{"formula": "amorphous SiO2 with 4.1 OH per nm²", "case": "reaction O-H* + O-Mn(iPr-amd)* → (O)2Mn* + HiPr-amd (later ligand exchange; following O-H* + Mn(iPr-amd)2 → O-Mn(iPr-amd)* + HiPr-amd; the grafted Mn is bonded to one O and one OH of the surface; iPr-amd = N,N'-diisopropylacetamidinato), 1.45 nm² cell", "xc": "HSE06-D3(BJ)//r2SCAN+rVV10", "remark": "r2SCAN+rVV10 missed its lab check on barriers; a second program differs on some of this step's energies; one patch of a glass that a learned potential made", "activation barrier [eV]": 0.16, "reverse barrier (from the adsorbed products) [eV]": 0.55, "overall barrier (largest rise from any state to a later one, desorption included) [eV]": 1.92}